Computed values

(110)-oriented silicon with hydrogen surface termination outside the reaction site, band of the bend of SiH bonded to three Si (4 modes per cell) beside the reacting site before the step SiH3Cl(g) → SiH3* + Cl* (at two bonded surface atoms (bare Si and bare Si)), 1.3 nm² cell / PBEsol (remark: not checked against measurements; rough, from few k-points) / infrared intensity per cell, sum of the two in-plane polarizations: 1100 km/mol
hydroxylated (101) face of α-cristobalite SiO2 with 4.9 OH nm⁻² present as single silanols, band of the rock of CH3 bonded to Si (mixed with the antisymmetric Si-C stretch of CH3 bonded to Si; the 2nd highest in wavenumber of 3 such; 2 modes per cell) at the reacting site before the step O-SiMe3* + AlMe2(OiPr) → O-AlMe(OiPr)* + SiMe4 (earlier: SiMe3(NMe2) binds at O-H and loses NMe2 as HNMe2), 1.6 nm² cell / r2SCAN+rVV10 (remark: not checked against measurements) / surface-normal component of the infrared intensity per cell: 0.1 km/mol